Crystal  Symmetry  Method  Remark  Formation enthalpy [eV atom⁻¹]  experiment
Tl3SO3F3  R3  HSE06 hybrid DFT  -  -1.45  -
Ni4AuAl3  P4/mmm  PET-OMat-S (machine-learned potential)  -  -0.52  -
PtGe6Se3Te4  R3m  r²SCAN+rVV10  -  -0.07  -
Ni2RhRu7  P3m1, no. 156  DFT (PBEsol)  -  0.06  -
Mn5Rh  Amm2, no. 38  DFT (PBEsol)  -  -0.05  -
BaSn2  P6/mmm  PET-OMat-S (machine-learned potential)  -  -0.53  -
FePtRh  P4/nmm, no. 129  SCAN+rVV10  doubtful: it includes the strain energy of another functional's geometry  -0.23  -
Ge2IrNi2Pd  P-6m2, no. 187  rVV10  -  -0.10  -
rock-salt BiLu  -  vdW-DF2  -  -0.66  -
YSc2Ga2N5  R3m  SevenNet-0 (machine-learned potential)  -  -1.11  -
AuCuPd2Sn4  P-31m, no. 162  r²SCAN+SOC  -  -0.28  -
CaO8STeZn  P3m1, no. 156  DFT (PBEsol)  -  -1.54  -
MnBiAsO5  P-1  r2SCAN meta-GGA  -  -1.63  -
BeHg3STe3  Pmm2, no. 25  DFT-LDA  doubtful: it includes the strain energy of another functional's geometry  -0.20  -
BMnO3  R-3c, no. 167  r2SCAN meta-GGA  -  -2.34  -
Sc2Co2Ge3  Cmcm  DFT (PBEsol)  -  -0.67  -
Cs2CrF5  P4/mmm  HSE06 hybrid DFT  doubtful: it includes the strain energy of another functional's geometry  -3.04  -
Nb4LiAlC2  P-6m2  optB88-vdW  doubtful: it includes the strain energy of another functional's geometry  -0.36  -
LiRuSiV  F-43m, no. 216  DFT-LDA  -  -0.54  -
Br6IrNa2  Fm-3m, no. 225  r2SCAN meta-GGA  -  -1.00  -
O4WZn  P1, no. 1  WC  doubtful: it includes the strain energy of another functional's geometry  -1.94  O4WZn (P2/c): formation enthalpy = -293 kcal/mol (298 K)
CdPbSn2Te4  I4/mmm, no. 139  SevenNet-0 (machine-learned potential)  -  -0.35  -
Co4Cu3  I4/mmm, no. 139  MACE-MPA-0 (machine-learned potential)  -  0.09  -
Ag8Pb  I4/mmm  HSE06 hybrid DFT  -  0.02  -
GeInP  P3m1, no. 156  r²SCAN+D3(BJ)  doubtful: it includes the strain energy of another functional's geometry  0.03  -
CaN5Zr4  I4/m, no. 87  MS0  doubtful: it includes the strain energy of another functional's geometry  -1.72  -
BHf4N4Zr  I4/m, no. 87  revTPSS  -  -1.67  -
AgAuNiSn2  P3m1, no. 156  HSE06 hybrid DFT  -  -0.01  -
IrTa  Pnma, no. 62  r2SCAN meta-GGA  -  -0.63  -
FeCo3B2  Fmm2  r2SCAN meta-GGA  -  -0.23  -
AuSbZn  P6_3mc, no. 186  MACE-MPA-0 (machine-learned potential)  -  -0.06  -
AuPdSn  F-43m, no. 216  SevenNet-0 (machine-learned potential)  -  -0.17  -